First-principles data

gaseous AsCl2(NiPr2), name: dichloro(diisopropylamino)arsine; ωB97X-D3(BJ); center–ligand internuclear distance R(As–Cl) 2.198 angstrom; As–N distance 1.781 angstrom; Cl–As–Cl angle 95 degrees; angle between the As–Cl and As–N bonds 100 degrees